Calculated properties

r2SCAN+rVV10 with HSE06 band edges predicts that PrCd(100) (Pm-3m) on an In2S3(001) (I41/amd) substrate (remark: this method failed a lab check: a barrier's change between two metals on one substrate; 4f levels left out) has an electron injection barrier of -0.34 eV and a hole injection barrier of 2.27 eV.
r2SCAN+rVV10 with HSE06 band edges predicts that Hf(0001) on SiO2(0001) (quartz structure) has an electron injection barrier of 2.18 eV.
r2SCAN+rVV10 with HSE06 band edges gives monolayer SnS contacted by TiN(110) (remark: the sheet didn't stay whole; this method failed a lab check: a barrier's change between two contacts, against spectra) an electron injection barrier of 1.248 eV and a hole injection barrier of 0.889 eV.
r2SCAN with HSE06 band edges predicts that the interface between EuSi2 and 6H-SiC(000-1) (remark: this method failed its lab check) has an electron injection barrier of 1.63 eV and a hole injection barrier of 1.28 eV.
r2SCAN with HSE06 band edges gives the interface between Hf2Ga and GaN(0001) (remark: this method failed its lab check) an electron injection barrier of 1.45 eV and a hole injection barrier of 1.70 eV.
r2SCAN with HSE06 band edges predicts that the interface between Sc5Sn3 and ZnO(000-1) (remark: this method failed its lab check) has an electron injection barrier of -0.19 eV and a hole injection barrier of 2.69 eV.
r2SCAN+rVV10 with HSE06 band edges predicts that C2/m TaSb2(10-1) on I4/mcm SrS2(100) (remark: this method failed a lab check: a barrier's change between two metals on one substrate) has an electron injection barrier of 1.87 eV and a hole injection barrier of 0.50 eV.
r2SCAN+rVV10 with HSE06 band edges predicts that P4/mmm TiAl(110) on P63/mmc LaSeF(10-10) (remark: this method failed a lab check: a barrier's change between two metals on one substrate) has an electron injection barrier of 0.60 eV and a hole injection barrier of 1.85 eV.
r2SCAN with HSE06 band edges gives the interface between TiCr2 and c-BN(001) (remark: this method failed its lab check) an electron injection barrier of 2.94 eV and a hole injection barrier of 2.85 eV.
r2SCAN+rVV10 with HSE06 band edges gives Ta3B2(111) (P4/mbm) on a MnO2(100) (P42/mnm) substrate (remark: this method failed a lab check: a barrier's change between two metals on one substrate) an electron injection barrier of 0.17 eV and a hole injection barrier of 1.60 eV.
r2SCAN with HSE06 band edges gives the interface between LaB6 and InAlP2(001) (remark: this method failed its lab check) an electron injection barrier of 0.83 eV and a hole injection barrier of 1.40 eV.
r2SCAN+rVV10 with HSE06 band edges gives RuAl(100) (Pm-3m) on an AgInO2(01-12) (R-3m) substrate (remark: this method failed a lab check: a barrier's change between two metals on one substrate) an electron injection barrier of 0.04 eV and a hole injection barrier of 1.58 eV.
r2SCAN with hybrid band edges gives an amorphous Si0.6B0.4O1.8/monolayer WS2 stack (remark: a learned potential made the glass; this method failed its lab check) a CBO (Si0.6B0.4O1.8 − WS2) of 3.089 eV and a VBO (WS2 − Si0.6B0.4O1.8) of 5.216 eV.
r2SCAN with HSE06 band edges gives the interface between RhTe and 6H-SiC(000-1) (remark: this method failed its lab check) an electron injection barrier of 1.59 eV and a hole injection barrier of 1.32 eV.
r2SCAN+rVV10 with HSE06 band edges predicts that R-3m Y2C(0001) on I41/amd HfSiO4(100) (remark: this method failed a lab check: a barrier's change between two metals on one substrate) has an electron injection barrier of 1.83 eV and a hole injection barrier of 5.46 eV.
r2SCAN+rVV10 with HSE06 band edges predicts that monolayer PdS2 contacted by Ti(0001) (remark: the sheet didn't stay whole; this method failed a lab check: a barrier's change between two contacts, against spectra) has an electron injection barrier of 1.34 eV and a hole injection barrier of 0.897 eV.